{"formula": "Sm5Ir2 (001)", "sg": "C2/c, #15", "case": "SmIr-terminated, with Sm beneath", "xc": "r2SCAN meta-GGA", "work function [eV]": 3.1}